Calculated properties

| formula | symmetry | system | theory | remark | result |
|---|---|---|---|---|---|
| α-cristobalite SiO2(101) surface with 4.9 NH2/nm² | - | band of the Si-N stretch of NH2 bonded to Si (mixed with the motion of the slab's own bonds; 7 modes per cell) at the reacting site before the step N-H* + HfCl4 → N-HfCl3* + HCl, 1.6 nm² cell | HSE06-D3(BJ) | one of several forms of this termination | avg. bond length (stretching bonds) 1.705 Å |
| RuAl | Pm-3m | cleavage through a sheet of Al on Ru sites in the (110) plane, 1.99 Al per nm² or 1 per 4 primitive cells of the plane, neutral cell, cut between atomic planes 2.11 Å apart, with Ru and Al outermost on both sides | RPBE on rescaled r²SCAN geometries | not checked against measurements; may be of another magnetic state | segregation energy per Al atom from the bulk to the relaxed fracture surface (negative for an embrittler) -0.95 eV; relative change in relaxed work of separation with respect to the pure crystal -7.2 %; relaxed cleavage energy (sum over both faces) 3.83 J/m² |
| Si4O5N2 on (001)-oriented Si | - | O atom (bonded to 2 Si at 1.64 to 1.70 Å with an angle of 152°; 2.5 Å from the defect's centre; 2.7 Å into the amorphous Si4O5N2 from the interface) at an O vacancy with added F (charge +1; 0.3 Å into the amorphous Si4O5N2 from the interface) in a stack | PBEsol ΔSCF on HSE06 geometries | atoms' shifts narrowly missed their lab check; one small model of the interface | O 1s core-level shift relative to the same atom in the defect-free structure 0.82 eV; initial-state contribution to the O 1s core-level shift relative to the same atom without the defect 0.81 eV; final-state contribution to the O 1s core-level shift relative to the same atom without the defect 0.01 eV |
| SrO:Ba (rock salt, 1 Ba_Sr in 16 f.u.) | - | stress-free, space group Im-3m, pseudocubic axes a ≤ b ≤ c, single domain at 0 K and fixed strain | r²SCAN+rVV10 with PBEsol's Born charges and ε∞ | this method missed its lab check | average static dielectric constant 18.5; a-axis static dielectric constant 18.5; total (electronic + ionic) dielectric constant along b 18.5; static permittivity εc 18.5 |
| 4H-carborundum | - | Pt-on-Si substitution, 4H polytype, charge 0, spin 1, on the hexagonal site of Si, about Cs symmetry, nucleus: C with 3 Si at 1.85 to 1.90 Å and 1 Pt at 2.03 Å, 2.03 Å from the atom with the most spin, mean of 2 alike | hybrid DFT (HSE06) | the ground state is unsure | A_iso(¹³C) 3.61 MHz; anisotropic ¹³C HFC A_aniso (A∥ = A_iso + 2A_aniso) 4.70 MHz; Voronoi atomic spin population ρ 0.136 electrons; integrated s spin density inside the atomic PAW sphere 0.003 electrons; l = 1 component of the spin population in the atom's PAW sphere 0.061 electrons |
| clean GaAs(110) slab | - | surface Ga atom (bonded to 3 As, and to N of the adsorbate; 0.2 Å below the adsorbate-free surface's top heavy atom) beside intact adsorbed Ta(NMe2)5, coverage 0.74 per nm² | r²SCAN ΔSCF on r²SCAN+rVV10 geometries | its lab check passed, but had no case like this; its calibration, in a metal, may not carry over | Ga 2p3/2 core-level binding energy (CLBE, from the surface's pre-adsorption vacuum level, aligned to one measured peak) 1121.65 eV |
| fluorinated (001)-oriented m-HfO2 slab with 7.6 bridge-bonded F atoms per nm² | - | surface Hf atom (bonded to 4 O, 2 F and H, and to C of the adsorbate; 1.0 Å below the adsorbate-free surface's top heavy atom) beside intact adsorbed ZnEt2, coverage 0.95 per nm² | r²SCAN+rVV10 | one of several forms of this termination; the surface is metastable, as it has a lower form | smallest bonded Hf–O distance 1.98 Å; Hf-O bond length (max) 2.28 Å; d_Hf-F 2.13 Å; d_Hf-H 2.34 Å; length of the Hf-C bond to the adsorbed species 2.64 Å |
| rearranged form of bare C54-TiSi2(001), after adsorbing 7.7 F per nm² | - | 1.57 nm² cell | RPBE//r²SCAN+rVV10 | a rebuilt layer, which a real surface needn't reach | work function 4.75 eV; work function shift with respect to the unmodified surface 0.45 eV |
| CoAl | Pm-3m | in uniaxial strain normal to (100), lateral lattice held | RPBE | not checked against measurements; in r2SCAN an instability sets in before the peak | σ_ideal (uniaxial strain, first true-stress peak) 34.4 GPa; critical engineering strain εc at peak tensile stress 57 % |
| NbN | Fm-3m | in biaxial tension in (110), equal strains in the plane, free along its normal | DFT (r2SCAN) | in r2SCAN the structure is unstable, or nearly so, even before it's strained | Nb-N bond length (most elongated bond) under a biaxial strain of 0% 2.206 Å; Nb-N bond length (most elongated bond) under a biaxial strain of 0.8% 2.223 Å; Nb-N bond length (most elongated bond) under a biaxial strain of 2% 2.250 Å; Nb-N bond length (most elongated bond) under a biaxial strain of 4% 2.294 Å; Nb-N bond length (most elongated bond) under a biaxial strain of 6% 2.338 Å; Nb-N bond length (most elongated bond) under a biaxial strain of 7% 2.360 Å |
| CH2C(O)CHC(CH2)O adsorbed on the Rh (100) facet | - | - | optB88-vdW//rev-vdW-DF2 | the same calculation in rev-vdW-DF2 missed its lab check | formation energy relative to CH4(g), H2O(g) and H2(g) 3.82 eV |
| a-InGaO (In:Ga = 1:1) | - | O atom (bonded to 2 In and 1 Ga; 2.63 Å from the defect) at an O vacancy with one H 3.2 Å away (charge -1; as H on metal; the missing O was bonded to 3 In and 1 Ga; the metals nearest to the vacant site are Ga at 1.7 Å, In at 1.8 Å, In at 2.5 Å, Ga at 3.6 Å and Ga at 3.7 Å) | DFT (r2SCAN) | not checked against measurements; a learned potential made the glass; metals trap two of the electrons, and in HSE06 such forms are almost never as stable as charge +1; without the cell's charged background, about 0.2 eV higher per unit of positive charge; with the core hole its sign may differ | ΔEB(O 1s, initial state) with respect to the pristine-film O average 0.09 eV; O 1s binding energy shift in the initial-state approximation, relative to the same atom without the defect 0.31 eV |